1. low-density a-InGaZnO4 model with ρ = 5.53 g·cm⁻³, O atom (bonded to 2 In and 1 Ga; 3.32 Å from the defect) at an O vacancy holding one H (charge -1; as H on metal; the missing O was bonded to 2 In and 1 Ga; nearest metals Ga at 2.0 Å, In at 2.6 Å, In at 2.9 Å, Ga at 2.9 Å and Zn at 3.3 Å): r2SCAN (remark: not checked against measurements; a learned potential made the glass; metals trap two of the electrons, and in HSE06 such forms are almost never as stable as charge +1; without the cell's charged background, about 0.2 eV higher per unit of positive charge; with the core hole its sign may differ) initial-state oxygen 1s core-electron binding energy minus its mean value in the film without defects -0.10 eV, O 1s binding energy shift in the initial-state approximation, relative to the same atom without the defect 0.42 eV